| Crystal | Symmetry | Case | Theory | Remark | DOS within ~0.4 eV of EF [states/eV per atom] |
|---|---|---|---|---|---|
| Sn2AsTe | #164 | - | HSE12 | - | 0.385 |
| CrB-type NiB | - | C(B), 12.5% C-doped | MS1 | - | 0.314 |
| Mg5RhCu4 | #123 | neutral Mg(Cu) (14-fold site), 40-atom simulation cell | HSE06 | - | 0.252 |
| TaSn3S8 | #164 | As(S) (site 4 of 4), sublattice concentration 1/24 | BEEF-vdW | - | 0.282 |
| HfZrMoRh | #216 | - | LDA | - | 0.848 |
| MgNiSi3 | I4mm | neutral Si-on-Mg antisite, 25-atom cell | LDA | - | 0.308 |
| Au6CuInSn8 | #164 | Al(Sn) (site 2 of 4), sublattice concentration 1/24 | PBEsol | doubtful | 0.354 |
| ZrNi6Si4 | #187 | - | r²SCAN+SOC | - | 0.480 |